Calculated properties

Task: estimate the r²SCAN+rVV10 result for the reaction Cl* + SiMe3(NMe2) → NMe2* + SiMe3Cl (SiMe3(NMe2) = (dimethylamino)trimethylsilane) on monoclinic HfO2(-111) chlorinated to 2.3 Cl/nm² at terminal sites and 6.9 Cl/nm² at bridging sites (surface cell area 1.31 nm²) (remark: includes the strain of a crowded layer).
Answer: Bader charge of the reacting Hf atom at the transition state 2.64 e, Bader charge of the reacting Cl atom at the transition state -0.74 e, Bader charge of the reacting Si atom at the transition state 2.84 e and Bader charge of the reacting N atom at the transition state -1.24 e

Q: What does r²SCAN+rVV10 give for the reaction O-HfI3* + H2O + H2O → O-HfI2(OH)* + HI + H2O (co-reactant's ligand exchange; following O-H* + HfI4 → O-HfI3* + HI; the grafted Hf is bonded to one O and one OH of the surface) on OH-terminated α-cristobalite SiO2(101), 4.9 single SiOH/nm² (1.63 nm² supercell) (remark: the saddle covers only part of the step; the saddle may be that of another motion)?
A: The Bader charge of the reacting Hf atom at the transition state is 2.46 e and the Bader charge of the reacting I atom at the transition state is -0.69 e.